{"formula": "SrSO", "sg": "No. 44", "xc": "DFT-HSE06", "formation enthalpy [eV atom⁻¹]": -1.79}
{"formula": "HfZrLiCuSn₄", "sg": "No. 25", "xc": "DFT-r2SCAN", "ρ [g cm⁻³]": 8.396, "mean nearest-neighbor separation [Å]": 2.805, "unit-cell parameter a [Å]": 4.144, "unit-cell parameter b [Å]": 4.161, "lattice constant c [Å]": 9.348, "average Li-site bond length (12 nearest neighbors) [Å]": 2.904}
{"formula": "Pb₃ZrTiSnO₉", "sg": "No. 8", "case": "(010) plane strained biaxially by -0.5%", "xc": "DFT-PBEsol", "electron effective mass [m₀]": 0.35}
{"formula": "CrO", "sg": "P42/mmc", "case": "-0.8% biaxial strain in the (001) plane", "xc": "WC", "theoretical bandgap [eV]": 0.56}
{"formula": "Ti₃In₂", "sg": "No. 166", "xc": "DFT-PBEsol", "formation enthalpy [eV atom⁻¹]": -0.14}
{"formula": "ZrAgF₆", "sg": "No. 225", "xc": "r2SCAN-L", "volume [Å^3/atom]": 18.7}
{"formula": "Pd4Ag", "sg": "R-3m", "case": "+2% uniaxial strain along [11-20], other dimensions held", "xc": "DFT-r2SCAN", "mean nearest-neighbor separation [Å]": 2.780, "shortest Pd nearest-neighbour distance [Å]": 2.776, "distance from Pd to its farthest first-shell neighbor [Å]": 2.858}
{"formula": "MnMo7", "sg": "P4/mmm", "case": "+1.6% biaxial strain in the (100) plane", "xc": "v2-sregTM", "density of states N(E) averaged over approximately EF ± 0.2 eV [states/eV per atom]": 0.768, "spin polarisation of the electronic states near the Fermi level [%]": 29.61}
{"formula": "wurtzite-stannite Cu₂ZnSiSe₄", "xc": "DFT (LDA)", "volume [Å^3/atom]": 20.4}
{"formula": "Cr₇Ga", "sg": "No. 139", "xc": "SevenNet-0 (machine-learned potential)", "Hill shear modulus [GPa]": 24.09, "Young's modulus (Voigt–Reuss–Hill average) [GPa]": 68.33, "elastic modulus C11 [GPa]": 258.3, "elastic modulus C12 [GPa]": 214.6, "elastic modulus C13 [GPa]": 143.6, "elastic modulus C33 [GPa]": 112.7}
{"formula": "nevskite (BiSe)", "sg": "No. 164", "xc": "HSE06+D3(BJ)", "remark": "doubtful: the k-points may have missed a band edge, or a crossing of bands", "theoretical bandgap [eV]": 0.16}
{"formula": "pyrite-type NiF₂", "case": "noncollinear tetrahedral spin configuration", "experiment": "NiF2 (P42/mnm): band gap = 9.0 eV", "xc": "WC", "theoretical smallest valence-to-conduction band gap at the same k-point [eV]": 1.039}